r2SCAN meta-GGA predicts that MnSr₂O₂F₂ (I4/mmm) (remark: not the ground state) has a N(E) within ~0.2 eV of EF of 0.268 states/eV per atom and a spin polarisation near the Fermi level of -82.42 %.